Relaxed structures from a DFT study of the reaction AlMe3 → AlMe2* + Me* (dissociative adsorption) on bare GaN(10-10)

They can include metastable forms, forms that only their symmetry keeps from distorting, and reference structures, such as a clean host or a free molecule. Many lattices were held, and may come from another functional. Learned potentials proposed many of the starting structures, and made any amorphous part.

A slab (1 Al, 3 C, 48 Ga, 9 H and 48 N atoms), relaxed in r2SCAN+rVV10 with the first 48 atoms held:
109
Lattice="10.8451 0 0 -4.9375 9.0948 0 0 0 27.5" pbc="T T F"
N 8.517 0.959 6
N 0.464 2.475 6
N 3.256 3.991 6
N 6.048 5.507 6
N -2.005 7.022 6
N 0.787 8.538 6
Ga 1.319 0.9 6.248
Ga 4.111 2.416 6.248
Ga 6.903 3.932 6.249
Ga -1.15 5.448 6.248
Ga 1.642 6.963 6.248
Ga 4.434 8.479 6.248
Ga 6.825 0.746 6.797
Ga -1.228 2.262 6.797
Ga 1.564 3.777 6.797
Ga 4.356 5.293 6.797
Ga -3.697 6.809 6.797
Ga -0.904 8.325 6.797
N 3.105 0.939 6.881
N 5.897 2.455 6.882
N -2.155 3.97 6.882
N 0.637 5.486 6.881
N 3.429 7.002 6.881
N -4.624 8.518 6.881
N 7.118 0.207 8.729
N -0.935 1.723 8.729
N 1.857 3.238 8.729
N 4.649 4.754 8.729
N -3.404 6.27 8.729
N -0.612 7.786 8.729
Ga -0.011 0.02 8.779
Ga 2.781 1.536 8.779
Ga 5.574 3.052 8.779
Ga -2.48 4.567 8.779
Ga 0.313 6.083 8.779
Ga 3.105 7.599 8.779
N 1.699 0.199 9.649
Ga 8.215 1.515 9.622
N 4.491 1.715 9.649
Ga 0.163 3.03 9.622
N 7.283 3.232 9.65
Ga 2.955 4.546 9.622
N -0.77 4.747 9.649
Ga 5.747 6.062 9.622
N 2.023 6.262 9.649
Ga -2.306 7.577 9.622
N 4.815 7.778 9.649
Ga 0.486 9.093 9.622
Ga 1.402 0.752 11.512
N 8.506 0.96 11.485
Ga 4.186 2.278 11.498
N 0.469 2.47 11.482
Ga 6.982 3.783 11.513
N 3.255 3.993 11.481
Ga -1.075 5.313 11.511
N 6.052 5.501 11.48
Ga 1.717 6.824 11.509
N -1.997 7.034 11.489
Ga 4.507 8.343 11.509
N 0.788 8.535 11.475
Ga 9.599 2.291 12.349
Ga 1.541 3.817 12.348
Ga 4.339 5.334 12.347
Ga 6.793 0.757 12.385
N 3.106 0.97 12.408
N 5.871 2.472 12.41
N -2.169 3.997 12.405
N 0.619 5.517 12.41
Ga -3.71 6.84 12.352
N 3.413 7.033 12.405
Ga -0.893 8.358 12.393
N 6.206 8.542 12.402
N 7.097 0.193 14.248
N -0.913 1.699 14.244
N 1.878 3.211 14.249
N 4.664 4.724 14.241
N 7.45 6.239 14.25
Ga 2.794 1.49 14.29
Ga 5.6 3.015 14.295
Ga 8.381 4.533 14.337
Ga 0.314 6.073 14.341
Ga 3.111 7.593 14.332
N -0.585 7.797 14.266
Ga -4.931 9.082 14.333
Ga 8.139 1.64 14.865
Ga 0.085 3.18 14.884
Ga 2.869 4.712 14.857
Ga 5.662 6.208 14.888
Ga -2.372 7.714 14.872
N 1.705 0.198 15.121
N 7.28 3.218 15.126
N -0.774 4.754 15.149
N 2.017 6.277 15.137
N 4.807 7.787 15.144
N 4.471 1.741 15.2
Ga 5.43 0.002 15.261
Al 4.333 1.995 17.036
C 0.801 8.768 17.206
H 1.703 8.152 17.266
H 6.363 3.549 17.485
H 4.848 4.439 17.508
H 2.406 0.358 17.673
H -0.01 8.213 17.683
H 5.96 0.553 17.838
C 5.322 3.491 17.812
C 2.816 1.301 18.038
H 1.989 2.026 17.986
H 5.285 3.483 18.907
H 3.066 1.2 19.1

A slab (1 Al, 3 C, 48 Ga, 9 H and 48 N atoms), relaxed in r2SCAN+rVV10 with the first 48 atoms held:
109
Lattice="10.8451 0 0 -4.9375 9.0948 0 0 0 27.5" pbc="T T F"
N 8.517 0.959 6
N 0.464 2.475 6
N 3.256 3.991 6
N 6.048 5.507 6
N -2.005 7.022 6
N 0.787 8.538 6
Ga 1.319 0.9 6.248
Ga 4.111 2.416 6.248
Ga 6.903 3.932 6.249
Ga -1.15 5.448 6.248
Ga 1.642 6.963 6.248
Ga 4.434 8.479 6.248
Ga 6.825 0.746 6.797
Ga -1.228 2.262 6.797
Ga 1.564 3.777 6.797
Ga 4.356 5.293 6.797
Ga -3.697 6.809 6.797
Ga -0.904 8.325 6.797
N 3.105 0.939 6.881
N 5.897 2.455 6.882
N -2.155 3.97 6.882
N 0.637 5.486 6.881
N 3.429 7.002 6.881
N -4.624 8.518 6.881
N 7.118 0.207 8.729
N -0.935 1.723 8.729
N 1.857 3.238 8.729
N 4.649 4.754 8.729
N -3.404 6.27 8.729
N -0.612 7.786 8.729
Ga -0.011 0.02 8.779
Ga 2.781 1.536 8.779
Ga 5.574 3.052 8.779
Ga -2.48 4.567 8.779
Ga 0.313 6.083 8.779
Ga 3.105 7.599 8.779
N 1.699 0.199 9.649
Ga 8.215 1.515 9.622
N 4.491 1.715 9.649
Ga 0.163 3.03 9.622
N 7.283 3.232 9.65
Ga 2.955 4.546 9.622
N -0.77 4.747 9.649
Ga 5.747 6.062 9.622
N 2.023 6.262 9.649
Ga -2.306 7.577 9.622
N 4.815 7.778 9.649
Ga 0.486 9.093 9.622
Ga 1.39 0.769 11.5
N 8.531 0.968 11.488
Ga 4.18 2.278 11.513
N 0.464 2.473 11.476
Ga 6.984 3.781 11.511
N 3.242 3.984 11.485
Ga -1.068 5.296 11.511
N 6.045 5.5 11.478
Ga 1.721 6.817 11.508
N -2.002 7.019 11.48
Ga 4.512 8.344 11.514
N 0.795 8.54 11.478
Ga 4.33 5.32 12.346
Ga 7.13 6.83 12.336
Ga -0.911 8.356 12.337
Ga 6.819 0.782 12.351
N 3.076 0.952 12.426
Ga -1.221 2.305 12.4
N 5.878 2.476 12.404
Ga 1.524 3.797 12.394
N 8.673 3.995 12.399
N 0.624 5.515 12.398
N 3.418 7.03 12.402
N -4.62 8.548 12.425
N 7.132 0.182 14.248
N 4.664 4.728 14.243
N 7.444 6.233 14.231
N -0.58 7.766 14.231
Ga 10.811 0.007 14.31
Ga 2.804 1.549 14.312
N -0.897 1.726 14.267
Ga 5.597 3.024 14.334
N 1.84 3.211 14.254
Ga -2.427 4.514 14.331
Ga 0.326 6.011 14.33
Ga 3.113 7.562 14.333
Ga -2.339 7.642 14.833
Ga 5.352 0.152 14.884
Ga 8.159 1.661 14.876
Ga 2.866 4.675 14.868
Ga 5.659 6.204 14.877
N 4.482 1.725 15.143
N 7.285 3.231 15.138
N 2.021 6.259 15.137
N 4.811 7.787 15.134
N 1.713 0.164 15.245
N -0.782 4.77 15.151
Ga 0.119 3.13 15.283
Al 1.657 0.239 17.13
C 0.563 2.449 17.114
H 1.656 2.334 17.238
H -0.008 1.538 17.363
H 3.994 1.277 17.671
H 5.263 8.212 17.668
H -0.926 8.617 17.787
H 0.284 3.162 17.895
C 3.403 0.418 17.995
H 6.609 7.123 17.952
C 6.288 8.172 18.044
H 3.292 0.451 19.085
H 6.286 8.389 19.119

A slab (1 Al, 3 C, 48 Ga, 9 H and 48 N atoms), relaxed in r2SCAN+rVV10 with the first 48 atoms held:
109
Lattice="10.8451 0 0 -4.9375 9.0948 0 0 0 27.5" pbc="T T F"
N 8.517 0.959 6
N 0.464 2.475 6
N 3.256 3.991 6
N 6.048 5.507 6
N -2.005 7.022 6
N 0.787 8.538 6
Ga 1.319 0.9 6.248
Ga 4.111 2.416 6.248
Ga 6.903 3.932 6.249
Ga -1.15 5.448 6.248
Ga 1.642 6.963 6.248
Ga 4.434 8.479 6.248
Ga 6.825 0.746 6.797
Ga -1.228 2.262 6.797
Ga 1.564 3.777 6.797
Ga 4.356 5.293 6.797
Ga -3.697 6.809 6.797
Ga -0.904 8.325 6.797
N 3.105 0.939 6.881
N 5.897 2.455 6.882
N -2.155 3.97 6.882
N 0.637 5.486 6.881
N 3.429 7.002 6.881
N -4.624 8.518 6.881
N 7.118 0.207 8.729
N -0.935 1.723 8.729
N 1.857 3.238 8.729
N 4.649 4.754 8.729
N -3.404 6.27 8.729
N -0.612 7.786 8.729
Ga -0.011 0.02 8.779
Ga 2.781 1.536 8.779
Ga 5.574 3.052 8.779
Ga -2.48 4.567 8.779
Ga 0.313 6.083 8.779
Ga 3.105 7.599 8.779
N 1.699 0.199 9.649
Ga 8.215 1.515 9.622
N 4.491 1.715 9.649
Ga 0.163 3.03 9.622
N 7.283 3.232 9.65
Ga 2.955 4.546 9.622
N -0.77 4.747 9.649
Ga 5.747 6.062 9.622
N 2.023 6.262 9.649
Ga -2.306 7.577 9.622
N 4.815 7.778 9.649
Ga 0.486 9.093 9.622
Ga 1.392 0.767 11.497
N 8.522 0.956 11.48
Ga 4.193 2.273 11.508
N 0.463 2.479 11.477
Ga 6.981 3.79 11.513
N 3.257 3.986 11.479
Ga -1.071 5.303 11.512
N 6.047 5.507 11.491
Ga 1.718 6.823 11.511
N -2.004 7.019 11.481
Ga 4.51 8.331 11.509
N 0.787 8.541 11.492
Ga 6.819 0.781 12.366
N 3.086 0.954 12.397
Ga -1.248 2.3 12.356
N 5.886 2.479 12.405
Ga 1.543 3.819 12.355
N -2.173 4.003 12.409
Ga 4.332 5.319 12.364
N 0.619 5.521 12.41
Ga -3.705 6.836 12.363
N 3.413 7.025 12.404
Ga -0.924 8.344 12.364
N -4.626 8.543 12.397
N -0.923 1.703 14.223
N 1.867 3.217 14.222
N 7.154 0.18 14.263
Ga 2.818 1.534 14.278
Ga 5.602 3.01 14.339
Ga -2.451 4.532 14.349
N 4.653 4.71 14.261
N -3.375 6.261 14.271
Ga 3.122 7.551 14.34
N -0.62 7.756 14.271
Ga 5.878 9.085 14.278
Ga 0.328 6.04 14.352
Ga 5.365 0.123 14.882
Ga 8.16 1.656 14.944
Ga 0.095 3.155 14.925
Ga 2.868 4.668 14.943
Ga 5.673 6.178 14.884
Ga -2.379 7.71 14.98
N 1.67 0.253 15.147
N 4.497 1.692 15.107
N 4.831 7.761 15.105
N 7.284 3.236 15.151
N -0.765 4.738 15.158
N 2.02 6.263 15.153
H 9.621 0.292 16.914
H 3.212 2.696 16.922
Al 1.39 0.764 17.023
H -0.937 2.053 17.148
H 1.579 3.415 17.152
H -1.626 8.149 17.337
C 10.273 1.039 17.387
C 2.229 2.556 17.393
H -3.207 7.314 17.359
C -2.662 8.205 17.73
H 10.107 0.954 18.471
H 2.388 2.648 18.476
H -2.546 8.016 18.804

A slab (1 Al, 3 C, 48 Ga, 9 H and 48 N atoms), relaxed in r2SCAN+rVV10 with the first 48 atoms held:
109
Lattice="10.8451 0 0 -4.9375 9.0948 0 0 0 27.5" pbc="T T F"
N 8.517 0.959 6
N 0.464 2.475 6
N 3.256 3.991 6
N 6.048 5.507 6
N -2.005 7.022 6
N 0.787 8.538 6
Ga 1.319 0.9 6.248
Ga 4.111 2.416 6.248
Ga 6.903 3.932 6.249
Ga -1.15 5.448 6.248
Ga 1.642 6.963 6.248
Ga 4.434 8.479 6.248
Ga 6.825 0.746 6.797
Ga -1.228 2.262 6.797
Ga 1.564 3.777 6.797
Ga 4.356 5.293 6.797
Ga -3.697 6.809 6.797
Ga -0.904 8.325 6.797
N 3.105 0.939 6.881
N 5.897 2.455 6.882
N -2.155 3.97 6.882
N 0.637 5.486 6.881
N 3.429 7.002 6.881
N -4.624 8.518 6.881
N 7.118 0.207 8.729
N -0.935 1.723 8.729
N 1.857 3.238 8.729
N 4.649 4.754 8.729
N -3.404 6.27 8.729
N -0.612 7.786 8.729
Ga -0.011 0.02 8.779
Ga 2.781 1.536 8.779
Ga 5.574 3.052 8.779
Ga -2.48 4.567 8.779
Ga 0.313 6.083 8.779
Ga 3.105 7.599 8.779
N 1.699 0.199 9.649
Ga 8.215 1.515 9.622
N 4.491 1.715 9.649
Ga 0.163 3.03 9.622
N 7.283 3.232 9.65
Ga 2.955 4.546 9.622
N -0.77 4.747 9.649
Ga 5.747 6.062 9.622
N 2.023 6.262 9.649
Ga -2.306 7.577 9.622
N 4.815 7.778 9.649
Ga 0.486 9.093 9.622
Ga 1.394 0.764 11.499
N 8.524 0.962 11.488
Ga 4.186 2.278 11.512
N 0.465 2.474 11.479
Ga 6.985 3.787 11.51
N 3.25 3.989 11.489
Ga -1.069 5.302 11.512
N 6.048 5.504 11.48
Ga 1.72 6.819 11.508
N -2.002 7.02 11.481
Ga 4.512 8.339 11.513
N 0.792 8.539 11.48
Ga -0.914 8.354 12.348
Ga 6.809 0.781 12.358
N 3.083 0.956 12.41
Ga -1.234 2.3 12.373
N 5.883 2.483 12.4
Ga 1.534 3.806 12.374
N -2.168 3.998 12.405
Ga 4.339 5.327 12.357
N 0.623 5.515 12.405
Ga 7.133 6.832 12.35
N 3.415 7.029 12.4
N -4.623 8.547 12.411
N 7.447 6.235 14.24
N -0.584 7.764 14.24
N 7.122 0.18 14.254
Ga 2.808 1.521 14.306
N -0.903 1.714 14.257
Ga 5.6 3.03 14.331
N 1.851 3.208 14.258
Ga -2.448 4.525 14.338
N 4.673 4.739 14.254
Ga 0.336 6.038 14.339
Ga 3.114 7.565 14.33
Ga 5.9 9.09 14.307
Ga 5.34 0.151 14.914
Ga 8.146 1.651 14.885
Ga 2.882 4.679 14.884
Ga 5.668 6.218 14.918
Ga -2.345 7.65 14.879
N 4.483 1.737 15.117
Ga 0.092 3.166 15.054
N 7.289 3.227 15.138
N 2.029 6.257 15.14
N 4.805 7.801 15.117
N 1.719 0.171 15.183
N -0.779 4.772 15.16
H -0.249 1.823 16.831
H 1.365 2.701 16.827
Al 1.689 0.216 17.15
C 0.716 1.972 17.35
H 7.089 6.731 17.267
H -0.8 8.377 17.293
H 4.167 1.015 17.636
H 5.606 7.629 17.618
C 3.577 0.106 17.777
C 6.69 7.641 17.758
H 0.466 2.439 18.305
H -3.947 7.475 18.823
H -1.338 8.942 18.844

A slab (1 Al, 3 C, 48 Ga, 9 H and 48 N atoms), relaxed in r2SCAN+rVV10 with the first 48 atoms held:
109
Lattice="10.8451 0 0 -4.9375 9.0948 0 0 0 27.5" pbc="T T F"
N 8.517 0.959 6
N 0.464 2.475 6
N 3.256 3.991 6
N 6.048 5.507 6
N -2.005 7.022 6
N 0.787 8.538 6
Ga 1.319 0.9 6.248
Ga 4.111 2.416 6.248
Ga 6.903 3.932 6.249
Ga -1.15 5.448 6.248
Ga 1.642 6.964 6.248
Ga 4.434 8.479 6.248
Ga 6.825 0.746 6.797
Ga -1.228 2.262 6.797
Ga 1.564 3.777 6.797
Ga 4.356 5.293 6.797
Ga -3.697 6.809 6.797
Ga -0.904 8.325 6.797
N 3.105 0.939 6.881
N 5.898 2.455 6.882
N -2.156 3.97 6.882
N 0.637 5.486 6.881
N 3.429 7.002 6.882
N -4.624 8.518 6.882
N 7.118 0.207 8.729
N -0.935 1.723 8.729
N 1.857 3.238 8.729
N 4.649 4.754 8.729
N -3.404 6.27 8.729
N -0.612 7.786 8.729
Ga -0.011 0.02 8.779
Ga 2.781 1.536 8.779
Ga 5.574 3.052 8.779
Ga -2.48 4.567 8.779
Ga 0.313 6.083 8.779
Ga 3.105 7.599 8.779
N 1.699 0.199 9.649
Ga 8.215 1.515 9.622
N 4.491 1.715 9.649
Ga 0.162 3.03 9.622
N 7.283 3.232 9.65
Ga 2.955 4.546 9.622
N -0.77 4.747 9.649
Ga 5.746 6.062 9.622
N 2.023 6.262 9.649
Ga -2.306 7.578 9.622
N 4.815 7.778 9.649
Ga 0.486 9.093 9.622
Ga 1.396 0.76 11.51
N 8.521 0.968 11.483
Ga 4.186 2.283 11.512
N 0.467 2.472 11.473
Ga 6.985 3.786 11.513
N 3.243 3.991 11.49
Ga -1.075 5.311 11.496
N 6.049 5.5 11.479
Ga 1.722 6.817 11.509
N -2.004 7.026 11.481
Ga 4.507 8.343 11.51
N 0.789 8.534 11.484
Ga 7.125 6.844 12.346
Ga 6.813 0.78 12.351
N 3.091 0.973 12.41
Ga -1.219 2.294 12.382
N 5.886 2.483 12.412
Ga 1.53 3.784 12.396
N -2.154 4.002 12.408
Ga 4.336 5.323 12.353
N 0.613 5.502 12.405
N 3.413 7.028 12.408
Ga -0.924 8.368 12.35
N 6.203 8.545 12.403
N 7.127 0.178 14.248
N -0.914 1.735 14.237
N -3.385 6.235 14.229
Ga 10.835 0.014 14.328
Ga 2.787 1.531 14.342
Ga 5.599 3.022 14.347
N 1.83 3.224 14.27
Ga 8.384 4.52 14.291
N 4.671 4.733 14.254
Ga 0.356 6.046 14.28
Ga 3.122 7.566 14.341
N -0.598 7.749 14.255
Ga 5.34 0.147 14.881
Ga 8.157 1.65 14.869
Ga 2.876 4.674 14.879
Ga 5.675 6.217 14.887
Ga -2.402 7.73 14.856
N 1.693 0.207 15.126
N 4.487 1.724 15.149
N 7.302 3.232 15.146
N 2.018 6.259 15.139
N 4.814 7.792 15.145
N -0.77 4.771 15.203
Ga 0.16 3.009 15.287
Al -0.972 5.237 16.975
H 7.308 5.021 17.08
H 0.205 1.352 17.212
C 0.218 2.445 17.185
H -3.076 6.715 17.389
C -2.795 5.665 17.566
H 1.117 2.781 17.708
H -0.65 2.787 17.773
H 1.478 5.301 17.817
C 0.508 5.67 18.154
H 0.606 6.76 18.241
H -2.888 5.528 18.65
H 0.32 5.292 19.166

A slab (1 Al, 3 C, 48 Ga, 9 H and 48 N atoms), relaxed in r2SCAN+rVV10 with the first 48 atoms held:
109
Lattice="10.8451 0 0 -4.9375 9.0948 0 0 0 27.5" pbc="T T F"
N 8.517 0.959 6
N 0.464 2.475 6
N 3.256 3.991 6
N 6.048 5.507 6
N -2.005 7.022 6
N 0.787 8.538 6
Ga 1.319 0.9 6.248
Ga 4.111 2.416 6.248
Ga 6.903 3.932 6.249
Ga -1.15 5.448 6.248
Ga 1.642 6.963 6.248
Ga 4.434 8.479 6.248
Ga 6.825 0.746 6.797
Ga -1.228 2.262 6.797
Ga 1.564 3.777 6.797
Ga 4.356 5.293 6.797
Ga -3.697 6.809 6.797
Ga -0.904 8.325 6.797
N 3.105 0.939 6.881
N 5.897 2.455 6.882
N -2.155 3.97 6.882
N 0.637 5.486 6.881
N 3.429 7.002 6.881
N -4.624 8.518 6.881
N 7.118 0.207 8.729
N -0.935 1.723 8.729
N 1.857 3.238 8.729
N 4.649 4.754 8.729
N -3.404 6.27 8.729
N -0.612 7.786 8.729
Ga -0.011 0.02 8.779
Ga 2.781 1.536 8.779
Ga 5.574 3.052 8.779
Ga -2.48 4.567 8.779
Ga 0.313 6.083 8.779
Ga 3.105 7.599 8.779
N 1.699 0.199 9.649
Ga 8.215 1.515 9.622
N 4.491 1.715 9.649
Ga 0.163 3.03 9.622
N 7.283 3.232 9.65
Ga 2.955 4.546 9.622
N -0.77 4.747 9.649
Ga 5.747 6.062 9.622
N 2.023 6.262 9.649
Ga -2.306 7.577 9.622
N 4.815 7.778 9.649
Ga 0.486 9.093 9.622
Ga 1.399 0.766 11.524
N 8.532 0.956 11.467
Ga 4.17 2.272 11.48
N 0.459 2.48 11.484
Ga 7.001 3.808 11.478
N 3.249 3.99 11.478
Ga -1.086 5.286 11.539
N 6.05 5.511 11.478
Ga 1.703 6.822 11.513
N -2 7.02 11.494
Ga 4.524 8.342 11.512
N 0.789 8.544 11.489
N 5.906 2.452 12.298
Ga 4.319 5.356 12.321
Ga 6.861 0.751 12.385
N 3.108 0.98 12.442
Ga 9.585 2.281 12.391
Ga 1.54 3.81 12.364
N 0.609 5.512 12.428
Ga -3.709 6.836 12.37
N 3.4 7.047 12.395
Ga -0.914 8.359 12.364
N -4.624 8.543 12.417
N 8.638 3.986 12.468
Ga 5.613 3.056 14.062
N 9.902 1.722 14.222
N 4.658 4.737 14.176
Ga -0.002 0.025 14.345
N 7.161 0.226 14.264
N 1.88 3.229 14.271
N 7.456 6.216 14.279
Ga 3.106 7.593 14.337
N -0.597 7.787 14.283
Ga 2.812 1.533 14.368
Ga 8.318 4.462 14.436
Ga 0.303 6.043 14.37
Ga 5.401 0.139 14.902
Ga 0.073 3.161 14.887
Ga 2.89 4.712 14.894
Ga 5.654 6.203 14.874
Ga -2.398 7.719 14.898
N 4.572 1.808 15.149
N 2.01 6.277 15.146
N 4.816 7.78 15.112
N 1.713 0.219 15.157
N -0.807 4.728 15.178
Ga 8.262 1.514 15.335
N 7.119 3.141 15.271
Al 5.696 2.627 16.585
H 10.073 1.012 17.049
C 8.985 1.109 17.123
H 5.139 5.185 17.174
H 6.223 0.077 17.26
H 3.72 4.162 17.361
H 8.613 0.166 17.524
C 4.819 4.173 17.461
C 5.906 1.027 17.729
H 8.75 1.912 17.827
H 4.89 0.846 18.111
H 4.988 4.127 18.545
H 6.565 1.126 18.596

A slab (1 Al, 3 C, 48 Ga, 9 H and 48 N atoms), relaxed in r2SCAN+rVV10 with the first 48 atoms held:
109
Lattice="10.8451 0 0 -4.9375 9.0948 0 0 0 27.5" pbc="T T F"
N 8.517 0.959 6
N 0.464 2.475 6
N 3.256 3.991 6
N 6.048 5.507 6
N -2.005 7.022 6
N 0.787 8.538 6
Ga 1.319 0.9 6.248
Ga 4.111 2.416 6.248
Ga 6.903 3.932 6.249
Ga -1.15 5.448 6.248
Ga 1.642 6.963 6.248
Ga 4.434 8.479 6.248
Ga 6.825 0.746 6.797
Ga -1.228 2.262 6.797
Ga 1.564 3.777 6.797
Ga 4.356 5.293 6.797
Ga -3.697 6.809 6.797
Ga -0.904 8.325 6.797
N 3.105 0.939 6.881
N 5.897 2.455 6.882
N -2.155 3.97 6.882
N 0.637 5.486 6.881
N 3.429 7.002 6.881
N -4.624 8.518 6.881
N 7.118 0.207 8.729
N -0.935 1.723 8.729
N 1.857 3.238 8.729
N 4.649 4.754 8.729
N -3.404 6.27 8.729
N -0.612 7.786 8.729
Ga -0.011 0.02 8.779
Ga 2.781 1.536 8.779
Ga 5.574 3.052 8.779
Ga -2.48 4.567 8.779
Ga 0.313 6.083 8.779
Ga 3.105 7.599 8.779
N 1.699 0.199 9.649
Ga 8.215 1.515 9.622
N 4.491 1.715 9.649
Ga 0.163 3.03 9.622
N 7.283 3.232 9.65
Ga 2.955 4.546 9.622
N -0.77 4.747 9.649
Ga 5.747 6.062 9.622
N 2.023 6.262 9.649
Ga -2.306 7.577 9.622
N 4.815 7.778 9.649
Ga 0.486 9.093 9.622
Ga 1.399 0.751 11.51
N 8.508 0.961 11.483
Ga 4.186 2.278 11.496
N 0.468 2.47 11.484
Ga 6.981 3.783 11.512
N 3.254 3.992 11.48
Ga -1.078 5.311 11.513
N 6.054 5.503 11.479
Ga 1.717 6.823 11.509
N -1.998 7.033 11.491
Ga 4.508 8.344 11.51
N 0.787 8.533 11.473
Ga 1.541 3.818 12.35
Ga 4.34 5.335 12.342
Ga 6.795 0.753 12.382
N 3.107 0.966 12.404
Ga 9.598 2.29 12.352
N 5.872 2.469 12.407
N 8.672 3.995 12.412
N 0.616 5.517 12.41
Ga -3.71 6.84 12.356
N 3.413 7.034 12.403
Ga -0.889 8.354 12.398
N -4.638 8.544 12.409
N 7.094 0.198 14.238
N -0.918 1.7 14.249
N 4.667 4.722 14.223
Ga 2.791 1.476 14.276
Ga 5.6 3.013 14.287
N 1.88 3.204 14.255
Ga 8.373 4.532 14.346
Ga 0.312 6.076 14.344
N 7.446 6.242 14.257
Ga 3.106 7.597 14.33
N -0.585 7.803 14.273
Ga 5.912 9.083 14.34
Ga 8.131 1.64 14.87
Ga 0.082 3.183 14.881
Ga 2.878 4.709 14.851
Ga 5.653 6.207 14.889
Ga -2.371 7.716 14.882
N 1.703 0.203 15.14
N 7.268 3.219 15.149
N -0.778 4.756 15.148
N 2.019 6.27 15.125
N 4.802 7.788 15.146
N 4.472 1.732 15.205
Ga 0.506 9.087 15.294
Al 4.157 2.188 16.961
H 5.69 4.252 17.073
H 1.873 8.121 17.205
C 0.955 8.714 17.184
H 4.009 4.783 17.32
C 4.731 3.98 17.53
H 0.18 8.149 17.707
H 2.819 0.144 17.817
H 6.085 0.532 17.77
C 3.044 1.152 18.167
H 2.079 1.658 18.302
H 4.859 3.999 18.619
H 3.502 1.086 19.16

A slab (1 Al, 3 C, 48 Ga, 9 H and 48 N atoms), relaxed in r2SCAN+rVV10 with the first 48 atoms held:
109
Lattice="10.8451 0 0 -4.9375 9.0948 0 0 0 27.5" pbc="T T F"
N 8.517 0.959 6
N 0.464 2.475 6
N 3.256 3.991 6
N 6.048 5.507 6
N -2.005 7.022 6
N 0.787 8.538 6
Ga 1.319 0.9 6.248
Ga 4.111 2.416 6.248
Ga 6.903 3.932 6.249
Ga -1.15 5.448 6.248
Ga 1.642 6.963 6.248
Ga 4.434 8.479 6.248
Ga 6.825 0.746 6.797
Ga -1.228 2.262 6.797
Ga 1.564 3.777 6.797
Ga 4.356 5.293 6.797
Ga -3.697 6.809 6.797
Ga -0.904 8.325 6.797
N 3.105 0.939 6.881
N 5.897 2.455 6.882
N -2.155 3.97 6.882
N 0.637 5.486 6.881
N 3.429 7.002 6.881
N -4.624 8.518 6.881
N 7.118 0.207 8.729
N -0.935 1.723 8.729
N 1.857 3.238 8.729
N 4.649 4.754 8.729
N -3.404 6.27 8.729
N -0.612 7.786 8.729
Ga -0.011 0.02 8.779
Ga 2.781 1.536 8.779
Ga 5.574 3.052 8.779
Ga -2.48 4.567 8.779
Ga 0.313 6.083 8.779
Ga 3.105 7.599 8.779
N 1.699 0.199 9.649
Ga 8.215 1.515 9.622
N 4.491 1.715 9.649
Ga 0.163 3.03 9.622
N 7.283 3.232 9.65
Ga 2.955 4.546 9.622
N -0.77 4.747 9.649
Ga 5.747 6.062 9.622
N 2.023 6.262 9.649
Ga -2.306 7.577 9.622
N 4.815 7.778 9.649
Ga 0.486 9.093 9.622
Ga 1.4 0.751 11.511
N 8.508 0.961 11.483
Ga 4.186 2.278 11.496
N 0.468 2.47 11.484
Ga 6.981 3.783 11.512
N 3.254 3.991 11.48
Ga -1.078 5.312 11.513
N 6.054 5.503 11.478
Ga 1.717 6.823 11.509
N -1.998 7.033 11.491
Ga 4.508 8.344 11.51
N 0.787 8.533 11.473
Ga 1.541 3.818 12.349
Ga 4.34 5.336 12.341
Ga 6.794 0.752 12.383
N 3.107 0.966 12.406
Ga 9.597 2.291 12.352
N 5.872 2.469 12.406
N 8.672 3.996 12.412
N 0.616 5.517 12.411
Ga -3.71 6.84 12.356
N 3.413 7.034 12.402
Ga -0.89 8.353 12.398
N -4.638 8.544 12.408
N 7.092 0.198 14.241
N -0.918 1.701 14.249
N 4.667 4.723 14.219
Ga 2.79 1.476 14.279
Ga 5.601 3.014 14.284
N 1.88 3.204 14.255
Ga 8.373 4.532 14.346
Ga 0.312 6.077 14.344
N 7.446 6.242 14.258
Ga 3.104 7.598 14.33
N -0.586 7.804 14.273
Ga 5.911 9.083 14.339
Ga 2.878 4.71 14.848
Ga 8.131 1.64 14.869
Ga 0.082 3.183 14.881
Ga 5.652 6.207 14.889
Ga -2.372 7.715 14.882
N 1.702 0.202 15.141
N 7.268 3.219 15.148
N -0.778 4.756 15.15
N 2.019 6.27 15.125
N 4.801 7.788 15.145
N 4.472 1.738 15.209
Ga 0.502 9.09 15.298
Al 4.16 2.226 16.957
H 5.707 4.284 17.039
H 1.8 8.043 17.213
C 0.93 8.704 17.188
H 4.031 4.83 17.3
C 4.749 4.022 17.504
H 2.605 0.326 17.741
H 0.113 8.208 17.716
H 6.129 0.515 17.758
C 3.046 1.219 18.186
H 2.219 1.85 18.536
H 4.888 4.042 18.591
H 3.61 0.926 19.079
